{"formula": "LaCu4Al", "sg": "Cmmm", "case": "(201) surface", "xc": "DFT (r2SCAN)", "surface energy σ [J m-2]": 1.38}
{"formula": "MoIrPt7", "sg": "Fmm2", "case": "(133) surface", "xc": "DFT (LDA)", "surface energy σ [J m-2]": 2.26}
{"formula": "Ir2Si", "sg": "Fm-3m", "case": "(210) facet", "xc": "DFT (r2SCAN)", "surface energy σ [J m-2]": 2.31}
{"formula": "Ta2WC3", "sg": "P6_3mc", "case": "(10-10) facet", "xc": "DFT (r2SCAN)", "surface energy σ [J m-2]": 2.84}
{"formula": "Li12Nb2Sb2O15(O2)", "sg": "Cm", "case": "(20-1) facet", "xc": "DFT (r2SCAN)", "surface energy σ [J m-2]": 0.79}
{"formula": "TiTaMo", "sg": "Cm", "case": "(010) facet", "xc": "DFT (r2SCAN)", "surface energy σ [J m-2]": 2.32}
{"formula": "In2O3", "sg": "R-3", "case": "(21-31) facet", "xc": "DFT (r2SCAN)", "remark": "may be polar", "surface energy σ [J m-2]": 1.25}
{"formula": "Y2CoRu", "sg": "Fm-3m", "case": "(111) surface", "xc": "DFT (r2SCAN)", "surface energy σ [J m-2]": 1.42}
{"formula": "FeB-type ThSi", "case": "(001) facet", "xc": "r²SCAN+rVV10", "surface energy σ [J m-2]": 1.35}
{"formula": "LiGdSi2N4", "sg": "I-4", "case": "(110) facet", "xc": "DFT (r2SCAN)", "remark": "may be polar", "surface energy σ [J m-2]": 2.14}
{"formula": "NaCaTa2N4", "sg": "R-3m", "case": "(01-18) facet", "xc": "DFT-PBEsol", "surface energy σ [J m-2]": 0.94}
{"formula": "Na3Ga3(TeO6)(AsO4)2", "sg": "P321", "case": "(10-11) surface", "xc": "DFT-PBEsol", "remark": "may be polar", "surface energy σ [J m-2]": 0.87}
{"formula": "Y2Pd6B", "sg": "R-3m", "case": "(01-12) surface", "xc": "DFT (r2SCAN)", "surface energy σ [J m-2]": 1.56}
{"formula": "Sr2TeS", "sg": "R-3m", "case": "(10-14) facet", "xc": "r²SCAN+rVV10", "surface energy σ [J m-2]": 0.46}
{"formula": "IrPt8Zn2Al", "sg": "P4/mmm", "case": "(113) surface", "xc": "DFT (r2SCAN)", "surface energy σ [J m-2]": 1.67}
{"formula": "In2SnBi", "sg": "P4mm", "case": "(102) facet", "xc": "r²SCAN+rVV10", "surface energy σ [J m-2]": 0.44}
{"formula": "Ni9Pt7", "sg": "R-3m", "case": "(02-21) surface", "xc": "DFT (r2SCAN)", "surface energy σ [J m-2]": 2.03}
{"formula": "K2Ca2(SO4)3", "sg": "P2_12_12_1", "case": "(010) facet", "xc": "DFT (r2SCAN)", "surface energy σ [J m-2]": 0.59}
{"formula": "V4RuPt7", "sg": "Cmm2", "case": "(110) surface", "xc": "DFT (LDA)", "surface energy σ [J m-2]": 2.47}
{"formula": "Mn3AlI7", "sg": "R-3", "case": "(10-11) facet", "xc": "r²SCAN+U+rVV10", "surface energy σ [J m-2]": 0.22}
{"formula": "COS", "sg": "R3m", "case": "(10-10) surface", "xc": "r²SCAN+rVV10", "surface energy σ [J m-2]": 0.10}
{"formula": "Nb2PdS4", "sg": "R-3m", "case": "(0001) facet", "xc": "r²SCAN+rVV10", "surface energy σ [J m-2]": 0.23}
{"formula": "Cs2Cu2ThS4", "sg": "Pnnm", "case": "(010) facet", "xc": "DFT (r2SCAN)", "surface energy σ [J m-2]": 0.28}
{"formula": "CaTa2N2", "sg": "R-3m", "case": "(0001) facet", "xc": "DFT (r2SCAN)", "surface energy σ [J m-2]": 1.70}